First-principles data

Calculations on N vacancy in Hf2N2S in Immm with DD-RSH-CAM yield a triple donor level (+2/+3) above Ev of 1.17 eV, a triple donor level (+2/+3) below Ec of 2.35 eV, a double donor level (+1/+2) above Ev of 1.48 eV, a double donor level (+1/+2) below Ec of 2.05 eV, a donor level (0/+1) above Ev of 3.06 eV and a donor ionization energy (0/+1) of 0.47 eV.

Calculations on the Gd3MnI3(100) surface in P21/m (terminated by I over I and Gd) with r²SCAN+rVV10 yield a vacuum work function of 3.61 eV.

Calculations on a neutral Pt monovacancy in SrPt3Al2 in P6/mmm (Pt-rich limit) with DFT (r2SCAN) yield an unrelaxed defect formation energy of 2.72 eV and a variation of the total magnetic moment of 0.0 Bohr magnetons.

Calculations on the (310) surface of Cd2BeO3 in Cmc21 (ending in O over Cd, from the bulk band edges) with DFT (r2SCAN) yield a valence band maximum below the vacuum level of 5.61 eV.

Calculations on a Cu self-interstitial in I-copper tungsten sulfide with r²SCAN+rVV10 with HSE06 band edges yield a number of unpaired electrons per defect of charge +1 of 0.00 and a number of unpaired electrons per defect of charge 0 of 1.

With DFT (r2SCAN), we obtain for the Ni2MnGa(101) surface in I4/mmm (terminated by half a layer of Mn over Ni) a scalar surface stress ½ Tr f (positive if tensile) of 1.8 N/m.

Calculations on the NaAuS4O14(010) surface in P21/c (terminated by O over O, S and 2 O, from the bulk band edges) with DFT (r2SCAN) yield a valence band maximum below the vacuum level of 9.30 eV.

Calculations on the Hf3Cu4Si2(10-10) surface in P-62m (terminated by HfCu2 over Cu) with DFT (r2SCAN) yield a vacuum work function of 3.76 eV.